Simulation summary

With r²SCAN, we obtain for ordered PtSe$_{0.5}$S$_{0.5}$ (P$\bar{4}$m2) a 11 component of the elastic stiffness tensor in Voigt notation of 189 GPa, a 12 component of the elastic stiffness tensor in Voigt notation of 52.8 GPa, a 13 component of the elastic stiffness tensor in Voigt notation of 116 GPa, a 33 component of the elastic stiffness tensor in Voigt notation of 295 GPa, a 44 component of the elastic stiffness tensor in Voigt notation of 22.8 GPa and a 66 component of the elastic stiffness tensor in Voigt notation of 9.6 GPa.
Calculations on LuAgSn (P63mc) with r²SCAN yield a 11 component of the elastic stiffness tensor in Voigt notation of 149 GPa, a 12 component of the elastic stiffness tensor in Voigt notation of 77.6 GPa, a 13 component of the elastic stiffness tensor in Voigt notation of 41.9 GPa, a 33 component of the elastic stiffness tensor in Voigt notation of 123 GPa and a 44 component of the elastic stiffness tensor in Voigt notation of 51.6 GPa.
Calculations on La$_2$Fe$_2$In (Immm) with r²SCAN yield a 44 component of the elastic stiffness tensor in Voigt notation of 18.3 GPa, a 55 component of the elastic stiffness tensor in Voigt notation of 27.8 GPa and a 66 component of the elastic stiffness tensor in Voigt notation of 39.0 GPa.
With r²SCAN+rVV10, we obtain for La$_4$IrS$_3$ (I4/mmm) a 11 component of the elastic stiffness tensor in Voigt notation of 113 GPa, a 12 component of the elastic stiffness tensor in Voigt notation of 28.5 GPa, a 13 component of the elastic stiffness tensor in Voigt notation of 52.4 GPa, a 33 component of the elastic stiffness tensor in Voigt notation of 175 GPa, a 44 component of the elastic stiffness tensor in Voigt notation of 26.7 GPa and a 66 component of the elastic stiffness tensor in Voigt notation of 29.3 GPa.